r2SCAN-D4//PBE0-D3(BJ) run on gas-phase reaction Al(CH3CH(CH2)CH3)2Cp → AlH(CH3CH(CH2)CH3)Cp + CH3C(CH2)CH3 (remark: the same calculation in ωB97M-V missed its lab check on main-group barriers) finished: activation enthalpy at 298 K (one step) = 115.4 kJ/mol
r2SCAN-D4//ωB97X-D3(BJ) run on gas-phase reaction Si(OCH3)3(CH2CH2CH3) + Si(CH3)(OSiH3)3 → Si(CH3)(OCH3)2(CH2CH2CH3) + Si(OCH3)(OSiH3)3, second reactant: a molecular model of a methyl; surface modeled: a low-k organosilicate (remark: not checked against measurements) finished: activation enthalpy at 298 K (from separated reactants, singlet path) = 198.4 kJ/mol
ωB97M(2)//PBE0-D3(BJ) run on gas-phase reaction BH2(OEt) → BH2(OH) + C2H4 (remark: not checked against measurements) finished: activation enthalpy at 298 K (one step) = 268.6 kJ/mol
CCSD(T)//ωB97X-D3(BJ) run on vapor-phase conversion of NbF5 and Si2H6 into NbHF4 and SiH3SiH2F by exchange of ligands (remark: not checked against measurements; its basis overbinds saddles with such heavy atoms, so the barrier is probably too low) finished: activation enthalpy at 298 K (from separated reactants, singlet path) = 70.5 kJ/mol
PBE0-D3(BJ) run on gas-phase reaction Ge(hmds)2 + H2O → Ge(hmds)(OH) + SiMe3(NHSiMe3), hmds: bis(trimethylsilyl)amido (remark: not checked against measurements; the barrier from the reactants' complex may be much higher) finished: activation enthalpy at 298 K (one step, from separated reactants) = 6.1 kJ/mol, activation entropy at 298 K and 1 bar (one step, from separated reactants) = -166 J/(mol K)
r2SCAN-D4//ωB97X-D3(BJ) run on gas-phase ligand exchange NbH3Cp2 + SiH3N(CH3)2 → NbH2(N(CH3)2)Cp2 + SiH4 (remark: not checked against measurements) finished: activation enthalpy at 298 K (from separated reactants, singlet path) = 144.3 kJ/mol
ωB97M-V//ωB97X-D3(BJ) run on the gas-phase reaction Zr(N(CH3)2)4 + Si(NH2)4 → Zr(NHSi(NH2)3)(N(CH3)2)3 + HN(CH3)2, second reactant: a molecular model of an amino group; surface modeled: silicon nitride (remark: not checked against measurements; another of the model's groups binds in the highest saddle, which may lie too low) finished: activation enthalpy at 298 K (from separated reactants, singlet path) = -27.8 kJ/mol
PBE0-D3(BJ)//ωB97X-D3(BJ) run on gas-phase reaction Co(CH2CHCH2)(CO)3 + HCOOH → Co(HCOO)(CO)3 + CH3CHCH2 (remark: the same calculation in ωB97M-V missed its lab check on activation energies) finished: activation enthalpy at 298 K (from separated reactants, triplet path) = 78.4 kJ/mol
ωB97M-V//PBE0-D3(BJ) run on gas-phase reaction Ti(C5Me5)(OMe)3 + NH3 → Ti(C5Me5)(NH2)(OMe)2 + MeOH (remark: not checked against measurements; the saddle lies below the separated products; the barrier from the reactants' complex may be much higher) finished: activation enthalpy at 298 K (one step, from separated reactants) = 55.8 kJ/mol, Gibbs energy of activation at 298 K and 1 bar (one step, from separated reactants) = 110 kJ/mol, Gibbs energy of activation at 500 K and 1 bar (one step, from separated reactants) = 143 kJ/mol, Gibbs energy of activation at 700 K and 1 bar (one step, from separated reactants) = 175 kJ/mol
PBE0-D3(BJ)//ωB97X-D3(BJ) run on formation of PtH(CH2CHCH2)2I from Pt(CH2CHCH2)2 and HI by gas-phase oxidative addition (remark: the same calculation in ωB97M-V missed its lab check on activation energies) finished: activation enthalpy at 298 K (from separated reactants, singlet path) = 11.8 kJ/mol
PBE0-D3(BJ)//ωB97X-D3(BJ) run on gas-phase oxidative addition Ru(chd)(CO)2 + SiH2Cl2 → Ru(SiH2Cl)(chd)Cl(CO)2, chd: 1,3-cyclohexadiene (remark: the same calculation in ωB97M-V missed its lab check on activation energies; part of the path wasn't followed, so the barrier may be higher) finished: activation enthalpy at 298 K (from separated reactants, singlet path) = -19.8 kJ/mol
PW6B95-D3(BJ)//ωB97X-D3(BJ) run on gas-phase reaction MoF6 + SiH3NHSiH3 → Mo(N(SiH3)2)F5 + HF, second reactant: a molecular model of an imide bridge; surface modeled: silicon nitride (remark: not checked against measurements) finished: activation enthalpy at 298 K (from separated reactants, singlet path) = 74.5 kJ/mol
ωB97M-V//ωB97X-D3(BJ) run on the gas-phase silylation Cu(iPr-amd) + Si2H6 → Cu(SiH3) + SiH3N(C(CH3)(NCH(CH3)2))(CH(CH3)2), iPr-amd: N,N'-diisopropylacetamidinate (remark: not checked against measurements) finished: activation enthalpy at 298 K (from separated reactants, singlet path) = -40.6 kJ/mol
ωB97M-V//ωB97X-D3(BJ) run on gas-phase reaction HN(CH3)2 + cyclo[OSiH2OSiH2OSiH2OSiH2] → CH3N(CH3)SiH2OSiH2OSiH2OSiH2OH, second reactant: a molecular model of a siloxane ring of four Si; surface modeled: silica (remark: not checked against measurements) finished: activation enthalpy at 298 K (from separated reactants, singlet path) = 80.9 kJ/mol
RPBE//PBE0-D3(BJ) run on gas-phase reaction SiH2Cl2 → SiHCl + HCl (remark: the same calculation in ωB97M-V missed its lab check on main-group barriers) finished: activation enthalpy at 298 K (one step) = 250.1 kJ/mol
CCSD(T)//PBE0-D3(BJ) run on gas-phase reaction MnCp2 + HF → MnCpF + CpH (remark: not checked against measurements; a ground state's spin is unsure; the reactants first form a complex; the barrier from the reactants' complex may be much higher) finished: activation enthalpy at 298 K (one step, from separated reactants) = 3.8 kJ/mol
CCSD(T)//ωB97X-D3(BJ) run on vapor-phase conversion of MoO2F2 and SiH2Cl2 into MoH(O)2F and SiHCl2F by exchange of ligands (remark: not checked against measurements; its basis overbinds saddles with such heavy atoms, so the barrier is probably too low) finished: activation enthalpy at 298 K (from separated reactants, singlet path) = 58.0 kJ/mol
PW6B95-D3(BJ)//ωB97X-D3(BJ) run on the gas-phase protolysis TaI5 + HCl → TaClI4 + HI (remark: the same calculation in ωB97M-V missed its lab check on activation energies) finished: activation enthalpy at 298 K (from separated reactants, singlet path) = 9.5 kJ/mol
CCSD(T)//PBE0-D3(BJ) run on the gas-phase reaction Mg(OiPr)2 + H2O → Mg(OH)(OiPr) + iPrOH (remark: not checked against measurements; the saddle lies below the separated products; the reactants first form a complex; the barrier from the reactants' complex may be much higher) finished: activation enthalpy at 298 K (one step, from separated reactants) = -79.7 kJ/mol
r2SCAN-D4//PBE0-D3(BJ) run on gas-phase reaction PH2I → PH + HI (remark: not checked against measurements; the products need a change of spin) finished: activation enthalpy at 298 K (one step) = 258.4 kJ/mol
CCSD(T)//PBE0-D3(BJ) run on gas-phase reaction SiPh(OMe)3 + NH3 → SiPh(NH2)(OMe)2 + MeOH (remark: not checked against measurements; the barrier from the reactants' complex may be much higher) finished: activation enthalpy at 298 K (one step, from separated reactants) = 124.8 kJ/mol
ωB97M(2)//PBE0-D3(BJ) run on gas-phase reaction Si(OH)(OtBu)3 + H2O → Si(OH)2(OtBu)2 + tBuOH (remark: not checked against measurements; the barrier from the reactants' complex may be much higher) finished: activation enthalpy at 298 K (one step, from separated reactants) = 108.8 kJ/mol
ωB97M-V//PBE0-D3(BJ) run on gas-phase reaction PH2(iBu) → PH + isobutane (remark: not checked against measurements; the program warned about an electronic state; the products need a change of spin) finished: activation enthalpy at 298 K (one step) = 254.1 kJ/mol, Gibbs energy of activation at 298 K and 1 bar (one step) = 252 kJ/mol, Gibbs energy of activation at 500 K and 1 bar (one step) = 251 kJ/mol, Gibbs energy of activation at 700 K and 1 bar (one step) = 251 kJ/mol
ωB97M(2)//PBE0-D3(BJ) run on gas-phase reaction Mo(NMe2)6 + H2O → Mo(NMe2)5(OH) + HNMe2 (remark: not checked against measurements; the barrier from the reactants' complex may be much higher) finished: activation enthalpy at 298 K (one step, from separated reactants) = 184.8 kJ/mol
PBE0-D3(BJ)//ωB97X-D3(BJ) run on gas-phase reaction RuO4 + SiF(OH)(OSiH3)2 → RuO3(OSiF(OSiH3)2)(OH), second reactant: a molecular model of a silanol beside a fluoride; surface modeled: silica (remark: not checked against measurements) finished: activation enthalpy at 298 K (from separated reactants, singlet path) = 109.5 kJ/mol
PBE0-D3(BJ)//ωB97X-D3(BJ) run on gas-phase reaction CH3CH2OH + Si(NH2)4 → NH3 + Si(NH2)3(OCH2CH3), second reactant: a molecular model of an amino group; surface modeled: silicon nitride (remark: not checked against measurements) finished: activation enthalpy at 298 K (from separated reactants, singlet path) = 55.8 kJ/mol
ωB97M(2)//PBE0-D3(BJ) run on the gas-phase reaction CoBr2 + H2 → CoHBr + HBr (remark: not checked against measurements; the saddle lies below the separated products; oxidative addition wasn't searched) finished: activation enthalpy at 298 K (one step, from separated reactants) = 145.4 kJ/mol
ωB97M(2)//PBE0-D3(BJ) run on gas-phase reaction RhI3 + NH3 → RhI2(NH2) + HI (remark: not checked against measurements; the saddle lies below the separated products; the barrier from the reactants' complex may be much higher) finished: activation enthalpy at 298 K (one step, from separated reactants) = 63.6 kJ/mol
r2SCAN-D4//ωB97X-D3(BJ) run on abstraction ZnCl2(g) + CH3(g) → ZnCl(g) + CH3Cl(g) (remark: the same calculation in ωB97M-V missed its lab check on activation energies; the saddle lies below the separated products) finished: activation enthalpy at 298 K (from separated reactants, doublet path) = 83.5 kJ/mol
r2SCAN-D4//ωB97X-D3(BJ) run on vapor-phase conversion of BCl3 and Si2H6 into BHCl2 and SiH3SiH2Cl by exchange of ligands (remark: not checked against measurements) finished: activation enthalpy at 298 K (from separated reactants, singlet path) = 91.3 kJ/mol
ωB97M-V//ωB97X-D3(BJ) run on vapor-phase conversion of AlH(CH3)2 and SiH2Cl2 into Al(CH3)2Cl and SiH3Cl by exchange of ligands (remark: not checked against measurements) finished: activation enthalpy at 298 K (from separated reactants, singlet path) = -6.7 kJ/mol
ωB97M-V//PBE0-D3(BJ) run on gas-phase reaction ZnH(SMe) → Zn + MeSH (remark: not checked against measurements; spin-contaminated) finished: activation enthalpy at 298 K (one step) = 265.6 kJ/mol, Gibbs energy of activation at 298 K and 1 bar (one step) = 265 kJ/mol, Gibbs energy of activation at 500 K and 1 bar (one step) = 264 kJ/mol, Gibbs energy of activation at 700 K and 1 bar (one step) = 264 kJ/mol